## (0 1 0)-oriented triclinic BaSiTe$_3$ surface [P$\bar{1}$, #2], 7.7 Å thick film
PBEsol results
electron affinity: 3.9 eV